Calculated properties

crystal & space group & system & functional & remark & metastable charge-state transition level (-1/-2) referenced to the VBM [eV] & metastable charge-state transition level (-1/-2) under the CBM [eV] \\
\hline
monoclinic hafnium(IV) oxide & P21/c & Ca_Hf-Lu_Hf complex & hybrid DFT (HSE06) & the host may rearrange around Ca_Hf–Lu_Hf(-1) & 2.03 & 3.66 \\